DFT results

dehydrated amorphous SiO2 surface exposing strained silicon atoms and bearing 1.4 free OH groups per square nanometer, C atom (bonded to H and 2 N; C-N 1.33 Å) of intact adsorbed 1,2,4-triazole, coverage = 0.69/nm2 / HSE06 ΔSCF on r2SCAN+rVV10 geometries (remark: not checked against measurements; one small patch, and a learned potential made the glass; the surface is metastable, as it has a lower form; less sure, as electrons probably drifted into a level that the hole pulls down) / core-level C 1s binding-energy shift (relative to C bonded to H and 2 N in gaseous triazole, 1.32 and 1.34 Å from its heavy neighbours): 1.63 eV